Simulation summary

DFT-r2SCAN predicts that the (001) surface of Li4Pr3Ge4 (space group Immm) has a surface energy per unit area of 1.10 J/m2.
DFT-r2SCAN gives the (0001) surface of Mg2PtSi (space group P63/mmc) a surface energy per unit area of 0.90 J/m2.
DFT-r2SCAN gives the (10-10) surface of TiNb3Al2C2 (space group P3m1, #156) a surface energy per unit area of 2.16 J/m2.
DFT-r2SCAN gives the (10-1) surface of PbCu2CdSe3S (space group Cm) a surface energy per unit area of 0.34 J/m2.
DFT-r2SCAN predicts that the (10-11) surface of C14 Laves phase YRe2 has a surface energy per unit area of 2.42 J/m2.
DFT-r2SCAN gives the (11-26) surface of Sc3Ni2 (space group R-3, #148) (spin-paired calculation) a surface energy per unit area of 1.40 J/m2.
DFT-r2SCAN predicts that the (100) surface of ErAgPb (space group F-43m, #216) (terminated at a different atomic plane) has a surface energy per unit area of 1.14 J/m2.
r²SCAN+rVV10 gives the (0001) surface of NaBeAs (space group P63/mmc) (remark: may be polar) a surface energy per unit area of 1.15 J/m2.
DFT-r2SCAN gives the (001) surface of ordered PbZr0.625Ti0.375O3 (space group Pm, #6) (remark: may be polar) a surface energy per unit area of 0.99 J/m2.
r²SCAN+rVV10 predicts that the (20-1) surface of Ca5UN5 (space group C2/m, #12) (remark: may be polar) has a surface energy per unit area of 1.07 J/m2.
DFT-r2SCAN gives the (110) surface of HfGe7Si16S48 (space group C2, #5) a surface energy per unit area of 0.46 J/m2.
DFT-PBEsol predicts that the (001) surface of SnGe2Si (space group I-42d) has a surface energy per unit area of 0.92 J/m2.
DFT-r2SCAN predicts that the (10-17) surface of PdAg6 (space group R-3m) has a surface energy per unit area of 1.00 J/m2.
r²SCAN+rVV10 gives the (015) surface of Y2ThN (space group Immm) (remark: perhaps lowered by a distortion) a surface energy per unit area of 1.13 J/m2.
r²SCAN+rVV10 predicts that the (11-2) surface of Ag2PbHgSe3S (space group Cm) has a surface energy per unit area of 0.39 J/m2.
r²SCAN+rVV10 gives the (110) surface of half-Heusler MgPdSb (space group F-43m, #216) a surface energy per unit area of 1.13 J/m2.
r²SCAN+rVV10 gives the (102) surface of Ga4SnSb2Te (space group I-42m, #121) a surface energy per unit area of 0.67 J/m2.
DFT-r2SCAN predicts that the (10-11) surface of VCrGeC (space group P-3m1, #164) (spin-paired calculation) has a surface energy per unit area of 1.78 J/m2.
DFT-r2SCAN gives the (311) surface of ZrCu4Ag (space group F-43m, #216) a surface energy per unit area of 1.83 J/m2.
r²SCAN+rVV10 predicts that the (10-14) surface of KSbTe2 (space group R-3m, #166) has a surface energy per unit area of 0.27 J/m2.
r²SCAN+rVV10 predicts that the (010) surface of ordered Sn0.5Si0.5Se (space group Pmc21, #26) has a surface energy per unit area of 0.43 J/m2.
DFT-r2SCAN gives the (10-13) surface of YGaGe (space group P63/mmc, #194) a surface energy per unit area of 0.70 J/m2.
RPBE gives the (010) surface of Mn2Co3Al (space group Cmmm) a surface energy per unit area of 2.09 J/m2.
DFT-r2SCAN predicts that the (10-1) surface of SnTaNbO6 (space group Cm, #8) has a surface energy per unit area of 0.55 J/m2.